DFT results

Q: What does GFN1-xTB (tight binding) give for Ge5PbSi4 (space group I-4m2)?
A: The lowest optical phonon frequency at Γ (imaginary shown as negative) is 34.09 1/cm.

Q: What does r2SCAN meta-GGA give for a 2D form of SSeW (-1.6% in-plane biaxial strain)?
A: The lowest optical phonon frequency at Γ (imaginary shown as negative) is 205.3 1/cm.

Q: What does PBE+D3(BJ) give for trigonal Se (space group P3221) (-2.4% biaxial strain in the (0001) plane)?
A: The lowest optical phonon frequency at Γ (imaginary shown as negative) is 130.9 1/cm.

Task: estimate the r2SCAN meta-GGA result for LiHS (space group Ama2).
Answer: lowest optical phonon frequency at Γ (imaginary shown as negative) 135.4 1/cm, mean electronic dielectric constant ε∞ 2.977 and orientationally averaged refractive index in the long-wavelength limit 1.725

Q: What does SevenNet-l3i5 (machine-learned potential) give for osmium (space group P6_3/mmc) (biaxially strained by +3% in the (11-20) plane)?
A: The lowest optical phonon frequency at Γ (imaginary shown as negative) is 101.6 1/cm.

Q: What does optB88-vdW give for AlAsInP (space group R3m) (biaxially strained by +3% in the (0001) plane)?
A: The lowest optical phonon frequency at Γ (imaginary shown as negative) is 70.31 1/cm.

Q: What does PBE+D3(BJ) give for W2MoReS8 (space group Pmm2)?
A: The lowest optical phonon frequency at Γ (imaginary shown as negative) is 30.78 1/cm.

Task: estimate the PET-MAD-S 1.6 (machine-learned potential) result for Ge3Si5 (space group P3m1) (-1.5% biaxial (0001) strain at constant perpendicular cell length).
Answer: lowest optical phonon frequency at Γ (imaginary shown as negative) 67.87 1/cm